formula & symmetry & system & functional & (0001) out-of-plane strain [%] \\
\hline
copper gallium aluminum oxide (Cu2GaAlO4) & P-3m1 & +1% biaxial strain in the (0001) plane & GGA-PBEsol & -0.383 \\
SnHfS2Se2 & P3m1 & +2% biaxial strain in the (0001) plane & rev-vdW-DF2 & -1.272 \\